Calculated properties

Calculations on BaSrTi2O6 [Imm2] with PET-MAD-S 1.6 (machine-learned potential) yield an energy of mixing from BaTiO3 and SrTiO3 in the Amm2 structure of 9.441 meV/atom.